compound & space group & system & experiment & method & remark & result \\
\hline
Si3GeC6 & Cm & +2.4% uniaxial strain along [100] & - & r2SCAN & - & median energy of the optical transitions 7.277 eV; energy relative to the unstrained cell 9.620 meV/atom; uniaxial stress, positive in tension 12.84 GPa \\
V3GaO8 & Cm & spins alternating (010) planes & - & PBEsol & - & net moment 0.00 μB/atom \\
TlAu2PO4 & I-42m, #121 & - & - & revTPSS & - & mean electron mass 0.46 m_e \\
CrB3 & R-3m, #166 & keeping the WB3 lattice & - & PBEsol & doubtful: the average over energy may be far from the value at the Fermi level itself, and can even change the other way & density of states within about 0.2 eV of the Fermi level 0.415 states/eV per atom \\
ordered In0.5Ga0.5Cl3 & C2, #5 & - & - & r2SCAN+D3(BJ) & - & energy of formation -1.38 eV/atom \\
AlNbO4 & Cmcm & on the lattice of AlVO4 & - & PBEsol & - & bulk modulus 117 GPa \\
K2Pd2CoS4 & Fmmm, #69 & spin-polarized, FM & - & OFR2 & - & largest spin moment on one atom 0.974 μB \\
SnSe3 & P4/nmm, #129 & - & - & PET-OMat-S (machine-learned potential) & - & volume 26.1 Å³/atom \\
Ca2HfSe4 & P21/m & - & - & HSE06 & - & calculated band gap 2.74 eV \\
Ru4NiPt3Al8 & I4/mmm, #139 & - & - & r2SCAN & - & lattice constant a 8.323 Å; lattice constant c 6.159 Å; density 9.841 g/cm³; mean distance to the nearest neighbour 2.559 Å \\
LiLuCl4 & I4_1/a, #88 & - & - & HSE06 & - & mean electron mass 1.84 m_e \\
cinnabar (HgS) & - & - & band gap 2.0 eV (α (cinnabar, hexagonal)) & r2SCAN+D3(BJ) & doubtful: two programs disagree under rev-vdW-DF2 & calculated band gap 1.68 eV \\